Simulation summary

With optB88-vdW//r²SCAN+rVV10, we obtain for the reaction [C6H5N]H* + HfCl4 → [C6H5N]HfCl3* + HCl at a full inhibitor layer of aniline (bound by aniline → C6H6N* + H*; 1.4 per nm²) on dried amorphous SiO2, with strained, exposed Si and 1.4 free OH per nm² (1.45 nm² cell) (remark: not checked against measurements; from a constrained structure, not a true saddle; one patch of a glass that a learned potential made; the slab has a lower form) a transition-state energy relative to the separated reactants of 0.27 eV and a surface reaction barrier starting from the adsorbed state of 1.45 eV.
With rev-vdW-DF2//r²SCAN+rVV10, we obtain for the reaction [C4H10O3Si]H* + HfCp(NMe2)3 → [C4H10O3Si]Hf(C5H5)(NMe2)2* + HNMe2 (HfCp(NMe2)3 = (cyclopentadienyl)tris(dimethylamido)hafnium) at a full inhibitor layer of butyltrihydroxysilane (bound by Si(nBu)(OH)3 + OH* → SiC4H11O3* + H2O; 4.2 per nm²) on amorphous HfO2 surface with an OH density of 6.7 nm⁻² (simulation cell cross-section 1.19 nm²) (remark: not checked against measurements; from a constrained structure, not a true saddle; one patch of a glass that a learned potential made; the reference layer relaxed to a lower form) a transition-state energy relative to the separated reactants of 0.02 eV and a surface reaction barrier starting from the adsorbed state of 0.68 eV.
With ωB97M-V//r²SCAN+rVV10, we obtain for the reaction O-[C3H9Si]* + MoO2Cl2 → O-MoOCl2(O[C3H9Si])* at a full inhibitor layer of chlorotrimethylsilane (bound by SiMe3Cl + H* → SiC3H9* + HCl; 2.7 per nm²) on amorphous Al2O3 surface with an OH density of 7.2 nm⁻² (simulation cell cross-section 1.11 nm²) (remark: not checked against measurements; one patch of a glass that a learned potential made; the slab has a lower form) a transition-state energy relative to the separated reactants of 0.85 eV, a surface reaction barrier starting from the adsorbed state of 1.48 eV and a reaction energy to the adsorbed products, relative to the separated reactants of -0.46 eV.
With r²SCAN+rVV10, we obtain for the reaction Hf(OtBu)4 → C16H35HfO4* + H* (by C-H scission; Hf(OtBu)4 = tetrakis(tert-butoxo)hafnium) at a full inhibitor layer of acetylacetone (enol) (bound by Hacac → C5H7O2* + ½ H2; 2.7 per nm²) on bare W(110) (1.48 nm² cell) (remark: not checked against measurements) a transition-state energy relative to the separated reactants of 1.90 eV, a surface reaction barrier starting from the adsorbed state of 2.77 eV, a ΔETS = ETS(with inhibitor) − ETS(without inhibitor), best site on each surface of 4.80 eV and a reaction energy to the adsorbed products, relative to the separated reactants of 1.58 eV.
With HSE06-D3(BJ)//r²SCAN+rVV10, we obtain for the reaction N-H* + Hf(NMe2)4 → N-Hf(NMe2)3* + HNMe2 (Hf(NMe2)4 = tetrakis(dimethylamido)hafnium) at a full inhibitor layer of dichlorodimethylsilane (bound by SiMe2Cl2 + H* → SiC2H6Cl* + HCl; 2.6 per nm²), less one molecule per cell, on amorphous Si3N4 surface with 4.3 NH2 nm⁻² and 4.3 NH nm⁻² (simulation cell cross-section 1.16 nm²) (remark: not checked against measurements; its edge-sharing tetrahedra may be unusually reactive; one patch of a glass that a learned potential made; the slab has a lower form) a transition-state energy relative to the separated reactants of 0.10 eV, a surface reaction barrier starting from the adsorbed state of 1.07 eV, a ΔETS = ETS(with inhibitor) − ETS(without inhibitor), best site on each surface of 1.03 eV, a reaction energy to the adsorbed products, relative to the separated reactants of -1.08 eV and an E(separated products) − E(separated reactants) of -0.76 eV.
Calculations on the reaction MoO2Cl2 → MoOCl2* + O* at a full inhibitor layer of trichloro(propyl)silane (bound by Si(nPr)Cl3 → SiC3H7* + 3 Cl*; 2.0 per nm²) on clean (110) surface of molybdenum (simulation cell cross-section 1.54 nm²) with r²SCAN+rVV10 (remark: not checked against measurements; the inhibitors move aside, over an unknown barrier) yield a transition-state energy relative to the separated reactants of -1.46 eV, a ΔETS = ETS(with inhibitor) − ETS(without inhibitor), best site on each surface of 3.70 eV and a reaction energy to the adsorbed products, relative to the separated reactants of -1.65 eV.
Calculations on the reaction [C6H5N]H* + HfCp(NMe2)3 → [C6H5N]Hf(C5H5)(NMe2)2* + HNMe2 (HfCp(NMe2)3 = (cyclopentadienyl)tris(dimethylamido)hafnium) at a full inhibitor layer of aniline (bound by aniline → C6H6N* + ½ H2; 1.9 per nm²) on clean (0001) surface of ruthenium (simulation cell cross-section 1.57 nm²) with optB88-vdW//r²SCAN+rVV10 (remark: not checked against measurements) yield a transition-state energy relative to the separated reactants of -0.36 eV, a surface reaction barrier starting from the adsorbed state of 0.87 eV, a reaction energy to the adsorbed products, relative to the separated reactants of -0.91 eV and an E(separated products) − E(separated reactants) of -0.77 eV.
With rev-vdW-DF2//r²SCAN+rVV10, we obtain for the reaction [C6H13S]* + MoO2Cl2 → Cl* + [C6H13S]MoO2Cl at a full inhibitor layer of hexanethiol (bound by HexSH → C6H13S* + ½ H2; 5.6 per nm²) on clean TiN(100) surface (simulation cell cross-section 1.78 nm²) (remark: not checked against measurements; from a constrained structure, not a true saddle; the top may be a constrained point on the way into the layer) a transition-state energy relative to the separated reactants of 1.73 eV.
Calculations on the reaction Hf(NMe2)4 → Hf(NMe2)3* + NMe2* (Hf(NMe2)4 = tetrakis(dimethylamido)hafnium) at a full inhibitor layer of 1-hexyne (bound by BuCCH → C6H9* + ½ H2; 6.1 per nm²) on clean (111) surface of copper (simulation cell cross-section 1.48 nm²) with r²SCAN+rVV10 (remark: not checked against measurements; a surface atom is drawn up, over an unknown barrier; from a constrained structure, not a true saddle; its electronic state is in doubt) yield a transition-state energy relative to the separated reactants of 3.82 eV and a surface reaction barrier starting from the adsorbed state of 4.29 eV.